Computed values

crystal	symmetry	system	method	remark	result
Mo2 O8 Sb1	C2/m, monoclinic	-	r2SCAN+U+rVV10	-	ΔE_f -1.70 eV per atom
As1 Co1 Rh1	Pnma, orthorhombic	-	r²SCAN	-	minimum unscreened plasma energy over polarizations 2.61 eV; energy of the lowest-lying plasmon 22.83 eV; width of the photon-energy range with hyperbolic dispersion 0.00 eV
C1 Co1 Mg1 Rh2	P4/mmm, tetragonal	-	r2SCAN with spin–orbit coupling	-	μ_orb of C (spins ∥ c) 0.002 Bohr magnetons; Co orbital moment for magnetization along the b axis 0.023 Bohr magnetons; Rh orbital moment for magnetization along the b axis -0.004 Bohr magnetons; C orbital moment for magnetization along the b axis -0.003 Bohr magnetons
delafossite SmCuO2	-	hole transport	HSE06	-	Seebeck coefficient S at T = 300 K and doping concentration 1e+18 cm⁻³ 760 μV/K; Seebeck coefficient S at T = 300 K and doping concentration 1e+19 cm⁻³ 561 μV/K; Seebeck coefficient S at T = 300 K and doping concentration 1e+20 cm⁻³ 363 μV/K; Seebeck coefficient S at T = 300 K and doping concentration 1e+21 cm⁻³ 170 μV/K
Ag2O3	Fdd2	-	HSE06 with spin–orbit coupling	-	intrinsic electrical conductivity in the a direction divided by the relaxation time at 900 K 0.00042 ×10¹⁸ per Ω m s; relaxation-time-normalized electrical conductivity of the undoped crystal parallel to the b axis at 900 K 0.00023 ×10¹⁸ per Ω m s; c-axis electrical conductivity per relaxation time σ/τ of the undoped material at 900 K 0.00038 ×10¹⁸ per Ω m s
Ge3 La2 Zn6	P-62m, hexagonal	V_Ge^{0}, Ge-rich growth conditions	r²SCAN	ends as Zn on Ge's site, 4.9 Å from a vacancy of Zn	defect formation enthalpy ΔH_f 1.40 eV
B3 K1 O9 Zn4	P2/c, monoclinic	T = 300 K	r²SCAN	-	lattice component of thermal diffusivity 0.46 mm²/s; anharmonic phonon linewidth as a percentage of phonon frequency (weighted by heat capacity) 4.8
Ir1 Sm3	Pnma, orthorhombic	-	r²SCAN	-	Ir-site V_zz 21.1 ×10²¹ V/m²; Ir quadrupolar asymmetry parameter η_Q 0.64; absolute value of eQV_zz/h at the iridium nucleus 416 MHz; Ir NQR frequency ν_NQR (highest line) 222 MHz